{"compound": "HfAl3Si", "space_group": "No. 8", "method": "DFT-r2SCAN", "enthalpy of formation [eV/atom]": -0.23}
{"compound": "BaVC", "space_group": "No. 129", "method": "DFT-r2SCAN", "enthalpy of formation [eV/atom]": -0.31}
{"compound": "ZrTi2Nb", "space_group": "No. 225", "method": "DFT-r2SCAN", "enthalpy of formation [eV/atom]": 0.08}
{"compound": "NaNiO2", "space_group": "Pna21", "method": "r²SCAN+U", "enthalpy of formation [eV/atom]": -1.20}
{"compound": "TiGeMoS4", "space_group": "No. 156", "method": "r²SCAN+rVV10", "enthalpy of formation [eV/atom]": -0.93}
{"compound": "Y2MoN3", "space_group": "P-1", "method": "DFT-r2SCAN", "enthalpy of formation [eV/atom]": -1.40}
{"compound": "Mo3CrC3", "space_group": "No. 25", "method": "DFT-r2SCAN", "enthalpy of formation [eV/atom]": -0.12}
{"compound": "TiMoCo2Ge2", "space_group": "No. 31", "method": "r²SCAN+rVV10", "enthalpy of formation [eV/atom]": -0.36}